At the r²SCAN level, a beryllium substitutional on rhodium (Be_{Rh}) in RhSi (rhodium silicide) (Pnma) shows a local magnetic moment on Be of 0 μB, a defect relaxation volume of -1.7 Å3, a minimum Be-Si distance of 2.40 Å and a minimum Be-Rh distance of 2.69 Å.